[r2SCAN] WV2O6 (space group P42/mnm): energy of formation = -2.54 eV per atom
[PBEsol] Co3 Fe1 Pd1 (space group Cmcm): energy of formation = 0.06 eV per atom
[HSE06] Cr1 N4 Ti4 (space group I4/m) (remark: doubtful: it includes the strain energy of another functional's geometry): energy of formation = -1.53 eV per atom
[PET-OMat-S (machine-learned potential)] Pd3 Rh2 (space group R-3m): energy of formation = 0.02 eV per atom
[SevenNet-0 (machine-learned potential)] Al1 Nb1 O5 Sr1 (space group C2/c): energy of formation = -2.93 eV per atom
[PBEsol] Ag7 Pt1 Zn1 (space group Imm2): energy of formation = -0.04 eV per atom
[r2SCAN+rVV10] Mn5 Nb4 V1 (space group P4/mmm) (remark: doubtful: it includes the strain energy of another functional's geometry): energy of formation = -0.04 eV per atom
[WC] BaNCOI (space group Pnma) (remark: doubtful: it includes the strain energy of another functional's geometry): energy of formation = -1.43 eV per atom
[PBEsol] ZrCoNiZn (space group F-43m): energy of formation = -0.33 eV per atom
[SevenNet-0 (machine-learned potential)] Pt1 Si1 Sm1 (space group I41md): energy of formation = -1.17 eV per atom
[HSE06] Mn1 Te6 Ti2 (space group C2/m), 2D form, 1 layer (remark: doubtful: it includes the strain energy of another functional's geometry): energy of formation = -0.64 eV per atom
[SOGGA] Nb4 Ni1 Pt3 Si8 (space group I-42m): energy of formation = -0.68 eV per atom
[MS-PBEl] Ga2 In1 P2 Sb1 (space group Cm) (remark: doubtful: it includes the strain energy of another functional's geometry): energy of formation = -0.19 eV per atom
[rMS-RPBEl] Ge2 Nb2 Ti1 (space group P4/mbm) (remark: doubtful: it includes the strain energy of another functional's geometry): energy of formation = -0.63 eV per atom
[r2SCAN] SrZrSe3 (space group Pnma): energy of formation = -1.89 eV per atom
[r2SCAN+D3(BJ)] P3 Ru1 (space group P-1): energy of formation = -0.64 eV per atom